Bi2Se2Te, neutral Te vacancy in a sheet, 35-atom simulation cell by PBE => vertical distance between the top and bottom atoms 7.364 Å, average displacement of first-nearest-neighbor atoms away from the defect site -0.100 Å, maximum host-atom displacement Δr_max 0.152 Å
NbVO5 (No. 9), Cl substituting for O (site 5 of 5), 1/20 substitution by PBE => net spin magnetic moment per cell 1 μB, max. atomic spin moment ms 0.817 μB
Mg2GeSiN4 (No. 7) by PBEsol => E_f -0.97 eV atom⁻¹
AlBN2, 2D sheet by rSCAN => ionization potential (IP) 5.58 eV
CuBiS2 (Pnma), (010) surface, 9.7 Å film by PBEsol => calculated direct band gap 0.898 eV [observed: bulk CuBiS2 (Pnma): band gap = 1.65 eV (approximate value)]
Pt5SSe5Te4 (No. 8) by PBE (remark: doubtful: it includes the strain energy of another functional's geometry) => E_f -0.31 eV atom⁻¹
BiSbSeSTe, 2D sheet by PBEsol => ionization potential (IP) 5.77 eV
CuPd2PAs (Pmm2) by PBEsol => electronic density of states near the Fermi level (within about 0.4 eV) 0.583 states/eV per atom, mixing energy relative to Cu3PAs and Pd3PAs in the Pmm2 structure 18.85 meV per atom